Computed values

With r²SCAN+rVV10, we obtain for MnScInTe3 (space group P21/m) an enthalpy of formation of -0.83 eV atom⁻¹.